DFT results

According to ωB97M-V/SMD//B3LYP-D4 with no outer waters, aqueous [Zn(OH)3(H2O)]⁻ (distorted tetrahedral, singlet) has a minimum Zn–OH Wiberg bond order of 0.21, a largest Zn–O(hydroxo) Wiberg bond index of 0.22 and a WBI(Zn–OH₂) of 0.08.